Calculated properties

the gas-phase dissociation WCl5(OEt) → WCl4(OEt) + Cl; r²SCAN-D4//ωB97X-D3(BJ) (remark: not checked against measurements); bond dissociation energy at 0 K: 2.66 eV
aqueous reaction of HF with Ti(OH)3-NH2 (a model cluster for the oxidised surface of titanium nitride) that breaks the Ti–N bond, 3 additional explicit water molecules, 1 M etchant, pathway in which the metal first binds the incoming group; r²SCAN-D4/SMD//B3LYP-D4 (remark: this method missed its lab check; the metal has fewer neighbors than in many solids, so may react far more easily than its film; the metal may hold too few waters; ωB97M-V's barriers on metals are below measured ones); Gibbs energy barrier at 25 °C (largest rise from the reactants or any minimum reached first): 27.9 kJ/mol; log10 of the Eyring rate per bond in s⁻¹ (25 °C, 1 mol/L of etchant): 7.9
a 4-atom Mn cluster on bare GaN(10-10), lowest form found, unreacted with the surface; r²SCAN+rVV10 (remark: this method missed its lab check; a much lower form may have been missed; the flat form isn't level); binding energy per atom against isolated adatoms (positive if bound): 0.25 eV; energy to detach one atom as an isolated adatom: 0.72 eV; binding energy per atom against free atoms (positive if bound): 2.76 eV; energy to split into adsorbed clusters of 2 and 2 atoms: 0.68 eV
reaction H2O2 + GeH(GeH3)2(SiH3) → H2O + GeH(GeH3)2(OSiH3) in aqueous solution, purely implicit solvation in pure water, undissociated molecules at 1 M; r²SCAN-D4/SMD//B3LYP-D4 (remark: checked against only a few measurements); Gibbs energy of reaction at 25 °C: -404.8 kJ/mol
bare a-HfO2, etch step Br2(g) → Br (on 1 Hf) + Br (on 2 Hf and 1 O) (Br2 breaking its Br-Br bond), 1.19 nm² supercell; RPBE//r²SCAN+rVV10 (remark: not checked against measurements; a lower path may exist; one patch of a glass that a learned potential made); activation barrier (from the start of the path): 0.27 eV; transition-state energy (relative to the separated reactants): 0.29 eV; reverse barrier: 0.13 eV; overall barrier (largest rise from any state to a later one): 0.29 eV
S–K pair (neutral atoms, isolated), lowest electronic state found, interaction energy divided by the bare nuclear Coulomb repulsion; scalar-relativistic r²SCAN (remark: not checked against measurements); screening function (1 Å apart): 0.0190; screening function (1.1 Å apart): 0.0133; screening function (1.2 Å apart): 0.00941; screening function (1.3 Å apart): 0.00676; screening function (1.4 Å apart): 0.00497; screening function (1.5 Å apart): 0.00361
tetragonal (P42/nmc) ZrO2 with Mg on 6.25% of the cation sites and compensating vacancies on 3.12% of the O sites, clamped to the polar phase's (111) plane at +2% biaxial strain, in its own lowest orientation, one quasi-random Zr30Mg2O62 cell; r²SCAN+rVV10 (remark: the tetragonal cell is distorted, and is tetragonal only on average); effective coordination number of Mg: 4.7; mean bond length of Mg: 2.050 Å; effective coordination number of Zr: 6.6; mean bond length of Zr: 2.153 Å; effective coordination number of O: 3.4; mean bond length of O: 2.151 Å
cyclo[C(CC)CCHCCHCH]* + O* → cyclo[C(CC)CCCCHCH]* + OH* on Ru(10-11); r²SCAN+rVV10//rev-vdW-DF2 (remark: the same calculation in rev-vdW-DF2 missed its lab check); activation barrier from the separately adsorbed reactants: 1.69 eV
H at an interstitial site in amorphous In-Ga-Zn oxide (In:Ga:Zn = 2:3:1 at. ratio), sample #4, 174 atoms; HSE06 (relaxed in HSE06) (remark: a learned potential made the glass; not checked against measurements; the RPA puts such levels lower in energy); transition level below conduction band (+1/-1, between each charge's most stable site, counting only the hydride at -1): -0.84 eV; transition level below conduction band (+1/-1, between each charge's most stable site): -0.51 eV
vertical heterostructure of one GaSe monolayer on one polar α-In2Se3-type Ga2Se3 monolayer, 1x1 on 1x1, misfit strain in the polar layer, its P away from GaSe, 6-coordinate side at the interface; optB86b-vdW (remark: not checked against measurements); valence band maximum relative to the vacuum above: -5.799 eV; conduction band minimum relative to the vacuum above: -4.939 eV
CO on the 2×1 reconstructed Si(100) surface terminated by one H per dimer atom, associative (non-dissociative) adsorption at 0.85 nm⁻²; HSE06-D3//r²SCAN+rVV10 (remark: not checked against measurements; at best metastable, as a reacted form is lower in r2SCAN+rVV10); adsorption energy (negative if bound): -0.20 eV
hexagonal NbB2 [P6/mmm], Co diffusing by the vacancy mechanism, occupying the Nb lattice site, associated with a missing Nb atom; optB86b-vdW on r²SCAN geometries (remark: not checked against measurements); solute-vacancy binding energy (positive if they attract): -0.02 eV
zinc blende GaAs, P substituting for Ga, μ_tot(q = +2) = 0 μB, μ_tot(q = +1) = 1 μB; HSE06 + one-dimensional multiphonon theory (remark: from an extrapolated curve; other routes probably dominate; such values missed their lab check badly, and real capture can be far faster); direct multiphonon capture cross-section at 300 K (electron capture at charge +2): 3.8e-17 cm²; direct multiphonon capture cross-section at 150 K (electron capture at charge +2): 1.4e-18 cm²; direct multiphonon capture cross-section at 450 K (electron capture at charge +2): 2.8e-16 cm²; direct multiphonon capture coefficient at 300 K (electron capture at charge +2): 1.8e-09 cm³/s; activation energy of the capture cross-section near 300 K (electron capture at charge +2): 0.13 eV
clean TiN(100), reaction [C5H7O2]* + Mo(C6H6)2 → [C5H7O2]Mo(C6H6)* + C6H6 at a full inhibitor layer of acetylacetone (enol) (bound by Hacac → C5H7O2* + ½ H2; 3.4 per nm²), less one molecule per cell,, 1.78 nm² supercell, gas pressure 10 Pa; transition-state theory on optB88-vdW//r²SCAN+rVV10 (remark: not checked against measurements; from a constrained structure, not a true saddle; the top may be a constrained point on the way into the layer; with estimated vibrations); log10 of the reverse rate constant in s⁻¹ (250 °C): 3.4
the gas-phase dissociation NbCl5(AsH3) → NbCl5 + AsH3; B2GP-PLYP-D3(BJ)//ωB97X-D3(BJ) (remark: not checked against measurements); bond dissociation energy at 0 K: 0.59 eV
wurtzite BeO [P63mc], Y on Be's site; DFT-HSE06 (remark: the carriers may be the host's own; this method missed its lab check); highest stable charge: 1 e
Si vacancy on Ni-terminated δ-Ni2Si(100), without reconstruction, thermodynamically most stable termination; r²SCAN + transition-state theory with r²SCAN vibrations (remark: this method missed its lab check on pure metals' adatoms; its lowest form is Ni vacancy plus Ni on Si's site; a lower path may exist; uses lower magnetic states in which it wasn't relaxed); log10 of the defect's own diffusion coefficient in cm²/s at 300 °C (across [010]): -22.6; log10 of the surface mass-transport diffusivity δD in cm³/s at 100 °C (across [010], stoichiometric crystal): -62.7; log10 of the surface mass-transport diffusivity δD in cm³/s at 300 °C (across [010], stoichiometric crystal): -43.5; log10 of the surface mass-transport diffusivity δD in cm³/s at 400 °C (across [010], stoichiometric crystal): -38.2
reaction MoCp(CO)2(NO)* → Mo(CO)2(NO)* + (Cp)* on Mo(110) precovered with 1.7 (Cp) per nm², supercell area of 1.75 nm²; RPBE//rev-vdW-DF2 (remark: the barrier may be too high, as the path starts above the reactants' lowest state; the clean surface's value is doubtful); energy of the transition state less that on the clean surface, both relative to the gas: 0.69 eV
cubic Lu3Ni6Si2 [Im-3m], after r2SCAN structural relaxation; r²SCAN + SOC; product ρλ of resistivity and mean free path (constant mean free path): 54.9 ×10⁻¹⁶ Ω m²
gas-phase reaction SiH3Br → SiH3 + Br; PBE0-D3(BJ); bond dissociation enthalpy at 298 K: 376.2 kJ/mol; reaction entropy at 298 K and 1 bar: 129 J/(mol K)
the reaction cyclo[C(CH2CH3)CH2CH2CH2CH2]* → cyclo[C(CH2CH3)CH2CH2CH2CH]* + H* on Ni(111); rev-vdW-DF2; C-H distance in the transition state (breaking bond): 1.47 Å; magnitude of the transition state's imaginary frequency (rigid slab): 877 cm-1; net Bader charge on the adsorbate in the transition state: -0.19 e; zero-point correction to the forward barrier: -0.15 eV
OH-terminated amorphous InGaZnO4 (6.9 OH nm⁻²), reaction O-[C3H9Si]* + MoO2Cl2 → O-MoO2Cl* + [C3H9Si]Cl at a full inhibitor layer of (dimethylamino)trimethylsilane (bound by SiMe3(NMe2) + H* → SiC3H9* + C2H7N; 3.4 per nm²), less one molecule per cell,, surface cell area 1.16 nm²; rev-vdW-DF2//r²SCAN+rVV10 (remark: not checked against measurements; one patch of a glass that a learned potential made; other bonds change too; the slab has a lower form); reaction energy (from the separated reactants to the adsorbed products): -0.69 eV; reaction energy (from the separated reactants to the separated products): -0.33 eV
isolated neutral Au–Au atom pair, lowest-energy state found, with respect to the isolated atoms; scalar-relativistic Hartree-Fock (remark: not checked against measurements); interaction energy (1.6 Å apart): 28.56 eV; interaction energy (1.8 Å apart): 11.31 eV; interaction energy (2 Å apart): 3.689 eV; interaction energy (2.2 Å apart): 0.541 eV; interaction energy (2.4 Å apart): -0.585 eV
gaseous Ga(tBu)2, name: bis(tert-butyl)gallium; PBE0-D3(BJ)//ωB97X-D3(BJ) (remark: not checked against measurements); vertical ionization energy: 6.35 eV; adiabatic ionization energy: 5.52 eV; vertical electron affinity: 0.66 eV; adiabatic electron affinity: 1.08 eV; anion vertical detachment energy: 1.34 eV
Bi-doped anatase TiO2 with 2 Bi substituting for Ti and 1 oxygen vacancy per 12 formula units, space group P1, fully optimized lattice, most stable atomic arrangement found, axes referred to ideal anatase with a ≤ b; r²SCAN+rVV10 (remark: not checked against measurements; the anatase cell is partly reconstructed; includes local shifts around the defects); mean polar displacement of Ti along a: 0.035 Å; mean polar displacement of Ti along b: 0.016 Å; mean polar displacement of Ti along c: 0.003 Å; ionic polarization from formal charges: 12.7 μC/cm²
the gas-phase dissociation Te(OMe)2 → Te(OMe) + OCH3; ωB97M-V//ωB97X-D3(BJ) (remark: not checked against measurements); bond dissociation energy at 0 K: 2.29 eV
near-interface dangling-bond defect on a Si atom bonded to three O atoms, in SiO2 on the polar (0001)/(000-1) surfaces of 4H-SiC, 4.6 Å into the amorphous SiO2 from interface 1, the Si face, (0001), of 4H-SiC against SiO2, total charge 0, reaction: Si-Cl + H2O → Si-OH + HCl; r²SCAN+rVV10 (remark: one path at one site in one model; an end point may not be fully relaxed; a higher saddle may be missing; not checked against measurements); forward barrier: 1.32 eV
hexagonal TaSi2 [P6422], (11-21) surface, outer planes as cut: Si/TaSi/Si/TaSi at depths of 0.0/0.1/1.5/1.6 Å; rev-vdW-DF2 (remark: not checked against measurements); surface energy: 2.69 J/m²
amorphous oxide with a metal composition of In:Ga:Zn = 2:2:1, O atom (bonded to 2 In and 1 Ga; 3.91 Å from the defect) at interstitial H (charge -1; as H on metal; nearest metals In at 1.9 Å, In at 2.0 Å, In at 2.2 Å, Zn at 2.9 Å and Ga at 3.2 Å); DFT-r2SCAN (remark: such values missed their lab check; a learned potential made the glass; usually not the lowest form at this charge); quadrupole coupling C_Q of ¹⁷O: 6.10 MHz; field-gradient asymmetry η: 0.52
amorphous Si3N4 surface with 4.3 NH2 nm⁻² and 4.3 NH nm⁻², reaction N-H* + TaCl5 → N-TaCl4* + HCl, surface cell area 1.16 nm²; HSE06-D3(BJ)//r²SCAN+rVV10 (remark: not checked against measurements; its edge-sharing tetrahedra may be unusually reactive; one patch of a glass that a learned potential made; the slab has a lower form); reaction energy (from the separated reactants to the separated products): -1.05 eV
an O vacancy near the interface of amorphous HfO2 on amorphous In2O3, 2.6 Å into the amorphous In2O3 from interface 2, total charge 0, reaction: the O vacancy + H2 → 2 H on its cations; DFT-r2SCAN (remark: one path at one site in one model; may include a change elsewhere in the stack; only H's modes are counted; not checked against measurements); zero-point correction to the forward barrier (with hydrogen): -0.141 eV; zero-point correction to the forward barrier (with deuterium): -0.100 eV; zero-point correction to the reverse barrier (with hydrogen): -0.078 eV; zero-point correction to the reverse barrier (with deuterium): -0.055 eV; zero-point correction to the reaction energy (with hydrogen): -0.064 eV; zero-point correction to the reaction energy (with deuterium): -0.045 eV
aqueous [NbO(C3H2O4)(OH)(H2O)2], distorted octahedral, singlet, ligand bound by 2 carboxyl O; ligand, in any protonation state: malonate; ωB97M-V/SMD//B3LYP-D4 with no outer waters; intrinsic atomic orbital charge on Nb: 1.84 e; intrinsic atomic orbital charge on the malonate ligand: -1.20 e; mean intrinsic atomic orbital charge per water ligand: 0.18 e; intrinsic atomic orbital charge on the hydroxide ligand: -0.38 e; intrinsic atomic orbital charge on the oxo ligand: -0.63 e; intrinsic atomic orbital charge on the most positive H: 0.455 e